Computed values

β-Si3N4(0001) with 6.0 NH2 and 6.0 NH per nm², N atom (in C6H18N3Zr; bonded to 2 C and Zr; one of 2 alike) of the adsorbed product of the step N-Zr(NEtMe)3* + NH3 → N-Zr(NH2)(NEtMe)2* + HNEtMe (earlier: Zr(NEtMe)4 binds at N-H and loses NEtMe as HNEtMe), coverage 0.67 per nm² by r²SCAN on r²SCAN+rVV10 geometries (remark: the product may have lower forms) -> ground-state partial charge on N from Bader analysis -1.26 e, net Bader charge of the core-ionized nitrogen atom, core-hole charge included -1.19 e, adsorbate Bader electron gain in the core-hole state (overstates charge transfer) 0.16, CLS_max − CLS_min for N 1s over like atoms (initial state) 0.27 eV